r2SCAN meta-GGA gives a neutral native Al interstitial (Alᵢ) in monoclinic Ga₄AlAs₃Sb₂ in Cm (relative to the pure elements, supercell of 30 atoms) (remark: doubtful) an E_f of 3.02 eV.
r2SCAN+D3(BJ)-ATM+SOC gives a neutral Cu-site vacancy (V_Cu) in monoclinic Sr₃Cu₂Sn₇ in P2/m (relative to the pure elements, supercell of 24 atoms) (remark: doubtful: it includes the strain energy of another functional's geometry) an E_f of 0.36 eV.
r2SCAN meta-GGA predicts that a neutral Mo-site vacancy (V_Mo) in cubic Zr₂MoCu in Fm3̄m (relative to the pure elements, supercell of 32 atoms) has an E_f of 0.61 eV.
PET-OMat-S (machine-learned potential) predicts that neutral Cu in an interstitial position (Cuᵢ) in monoclinic Al₇As₅Sb₂ in Cm (relative to the pure elements, supercell of 28 atoms) has an E_f of 1.17 eV.